Calculated properties

| compound | space group | case | method | remark | result |
|---|---|---|---|---|---|
| ScAsTe | P4/nmm, no. 129 | - | r2SCAN | - | density of states within about 0.2 eV of the Fermi energy 0.350 states/eV per atom; Hill shear modulus 38.69 GPa; VRH Young's modulus 98.14 GPa; single-crystal elastic constant C11 144.1 GPa; single-crystal elastic constant C12 61.99 GPa; single-crystal elastic constant C13 45.75 GPa |
| ScRu2Co | P4/mmm, no. 123 | - | r2SCAN | - | density of states within about 0.2 eV of the Fermi energy 0.914 states/eV per atom; average Fermi velocity 4.241 10⁵ m/s; spin polarisation near the Fermi level -13.59 %; maximum local spin moment 1.718 Bohr magnetons |
| FePt2Mn | Pmmm | - | PBEsol | not the ground state | density of states within about 0.2 eV of the Fermi energy 1.067 states/eV per atom; average Fermi velocity 3.118 10⁵ m/s; spin polarisation near the Fermi level -8.23 %; Hill shear modulus 85.95 GPa; VRH Young's modulus 223.3 GPa; maximum local spin moment 3.408 Bohr magnetons |
| Ta3TiC2Ge2 | P3m1, no. 156 | - | rMS-RPBEl | - | density of states within about 0.2 eV of the Fermi energy 0.435 states/eV per atom |
| ordered Hf0.5Ti2.5C2 | P3m1, no. 156 | - | LDA | - | density of states within about 0.2 eV of the Fermi energy 0.330 states/eV per atom |
| PdNi3Au3In3 | P3m1, no. 156 | biaxial ε∥ = -1.6%, (0001) plane | PBEsol | - | density of states within about 0.2 eV of the Fermi energy 0.499 states/eV per atom; strain energy 6.737 meV per atom; average in-plane normal stress (+ tensile, − compressive) -3.998 GPa |
| delta′-NbN | P63/mmc | at 1.5 GPa | HSE06 | - | density of states within about 0.2 eV of the Fermi energy 0.190 states/eV per atom; average Fermi velocity 5.675 10⁵ m/s |
| η-AuSn4 | Ccce, no. 68 | - | rSCAN | doubtful: the k-mesh, or the interpolation on it, may be too coarse | density of states within about 0.2 eV of the Fermi energy 0.398 states/eV per atom |
| AuCu2InSn4 | P-3m1 | - | PBEsol | - | density of states within about 0.2 eV of the Fermi energy 0.438 states/eV per atom; Hill shear modulus 21.33 GPa; VRH Young's modulus 58.44 GPa; single-crystal elastic constant C11 101.2 GPa; single-crystal elastic constant C12 65.00 GPa; single-crystal elastic constant C13 57.38 GPa |
| TiNi2Si3 | R3m, no. 160 | under 3 GPa | HLE17 | - | density of states within about 0.2 eV of the Fermi energy 0.356 states/eV per atom |
| V2O | P-3m1, no. 164 | - | PBEsol | - | density of states within about 0.2 eV of the Fermi energy 0.706 states/eV per atom; average Fermi velocity 2.461 10⁵ m/s |
| Ru3PtAl4 | R-3m, no. 166 | biaxial ε∥ = -1.5%, (0001) plane | MVS | - | density of states within about 0.2 eV of the Fermi energy 0.302 states/eV per atom |
| AuAlSe2 | R3m, no. 160 | - | r²SCAN+D3(BJ) | - | density of states within about 0.2 eV of the Fermi energy 0.137 states/eV per atom |
| Ru2IrCo3Ni2 | Pmmm, no. 47 | under biaxial strain of +1.5% in the (001) plane, other dimensions fixed | OFR2 | - | density of states within about 0.2 eV of the Fermi energy 1.108 states/eV per atom; spin polarisation near the Fermi level -8.39 %; maximum local spin moment 1.758 Bohr magnetons |
| Hg3SnS4 | Pm-3m, no. 221 | - | TASK | - | density of states within about 0.2 eV of the Fermi energy 0.158 states/eV per atom |
| ZrCuSiP | P4/nmm, no. 129 | - | MS2 | - | density of states within about 0.2 eV of the Fermi energy 0.157 states/eV per atom |
| LaAg2Pb2 | I4/mmm | - | LDA | - | density of states within about 0.2 eV of the Fermi energy 0.298 states/eV per atom |
| NbMoS4 | R3m, no. 160 | under 4.5 GPa | GFN1-xTB (tight binding) | doubtful: the average over energy may be far from the value at the Fermi level itself, and can even change the other way | density of states within about 0.2 eV of the Fermi energy 0.707 states/eV per atom |
| DyIrAl2 | Cmcm, no. 63 | fixed DyNiAl2 cell | HSE06 | - | density of states within about 0.2 eV of the Fermi energy 0.432 states/eV per atom; spin polarisation near the Fermi level -1.16 %; maximum local spin moment 5.108 Bohr magnetons |
| Cd2AuZn3 | R-3m, no. 166 | - | BEEF-vdW | - | density of states within about 0.2 eV of the Fermi energy 0.261 states/eV per atom |
| BaIn6Al2 | P4/mmm, no. 123 | - | AM05 | doubtful | density of states within about 0.2 eV of the Fermi energy 0.601 states/eV per atom |
| EuAg2Si2 | I4/mmm, no. 139 | - | r2SCAN | - | density of states within about 0.2 eV of the Fermi energy 0.998 states/eV per atom; spin polarisation near the Fermi level 73.72 %; maximum local spin moment 6.408 Bohr magnetons |
| PbBeSTe | R3m | at 0.5 GPa | PBEsol | - | density of states within about 0.2 eV of the Fermi energy 0.264 states/eV per atom |
| ZrAlNi6 | P4/mmm | - | HISS | - | density of states within about 0.2 eV of the Fermi energy 0.284 states/eV per atom |